{"formula": "WMoO6", "sg": "Cmm2", "xc": "revTPSS", "remark": "doubtful: it includes the strain energy of another functional's geometry", "formation enthalpy [eV/atom]": -1.9}